Calculated properties

Q: What does rev-vdW-DF2 give for the reaction Ti(CH3)Cl2* → TiCl2* + CH3* on N/Ti-terminated TiN(100)?
A: The stretched Ti-C bond length in the TS geometry (bond breaking) is 3.65 Å, the magnitude of the imaginary vibrational wavenumber at the saddle point, slab kept rigid is 193 1/cm, the q_ads(TS), net Bader charge is -0.61 e and the ΔZPE‡ (forward) is -0.02 eV.